DFT results

- GeSi2N4 (P21/m, #11): PET-OMAD-S+D3(BJ) (machine-learned potential) E_f -0.97 eV per atom